First-principles data

Sn2TaTi3 in P-3m1, neutral missing Ta atom, simulation box of 54 atoms / TASK / electronic DOS in a window of about ±0.4 eV centered on the Fermi energy: 0.688 states/eV per atom
CrRaS2 in P4/nmm, Se atom occupying a S lattice site (6-fold site), 1 out of 16 / r2SCAN / electronic DOS in a window of about ±0.4 eV centered on the Fermi energy: 0.176 states/eV per atom / electron spin polarization in an energy window around EF: 98.28 % / net spin magnetisation per cell: 32 Bohr magnetons / largest atomic spin magnetic moment: 3.679 Bohr magnetons
Sn4Zn3CuBa2 in C222 / r2SCAN+SOC / electronic DOS in a window of about ±0.4 eV centered on the Fermi energy: 0.311 states/eV per atom
AlInPt2Mg4 in P-6m2, Cd atom occupying an In lattice site, 1 out of 4 / TM / electronic DOS in a window of about ±0.4 eV centered on the Fermi energy: 0.332 states/eV per atom